amorphous InGaZnO4 (cooled at 3 K/ps), O atom (neighbours Ga at 1.88 Å (which has 4 O), Zn at 2.00 Å (3 O), Zn at 2.10 Å (4 O), In at 2.18 Å (5 O); 2.97 Å from the defect) at an O vacancy (charge +2; the missing O was bonded to 1 In, 1 Ga and 2 Zn; nearest metals Zn at 2.2 Å, In at 2.5 Å, Ga at 2.7 Å, Zn at 3.0 Å and In at 3.5 Å) | r2SCAN ΔSCF (remark: not checked against measurements; a learned potential made the glass; includes a lasting rearrangement of the glass; without the cell's charged background, about 0.2 eV higher per unit of positive charge) | O 1s chemical shift in binding energy, referenced to the average of all O sites in the defect-free film 0.83 eV
α-cristobalite SiO2(101) with 4.9 single silanols per nm², O atom (in Cl3H2HfO3Zr; bonded to Zr and Hf) of the adsorbed product of the step Hf-O-H* + ZrCl4 → Hf-O-ZrCl3* + HCl (earlier: HfCl4 binds at O-H and loses Cl as HCl, then H2O replaces the grafted group's Cl with OH, releasing HCl (three times)), coverage 0.61 per nm² | HSE06 ΔSCF on r2SCAN+rVV10 geometries (remark: not checked against measurements; the product may have lower forms) | O 1s binding energy shift relative to O bonded to 2 H in gas-phase H2O -3.47 eV